Simulation summary

Crystal & Case & Functional & Remark & Energy of the conduction band bottom at 0.56 of the Γ-to-K line with the top-side vacuum level set to zero [eV] & Fraction of the CBM state localized on layer 1 from the bottom [%] & Fraction of the CBM state localized on layer 2 from the bottom [%] & Fraction of the CBM state localized on layer 3 from the bottom [%] & Fraction of the CBM state localized on layer 4 from the bottom [%] & Fraction of the CBM state localized on layer 5 from the bottom [%] \\
\hline
a 5-layer stack of MoSe2 in AbA BcB CaC BcB CaC stacking & sites lettered from the bottom, anions in capitals & r2SCAN+rVV10 & not checked against measurements & -4.162 & 16 & 30 & 26 & 22 & 6 \\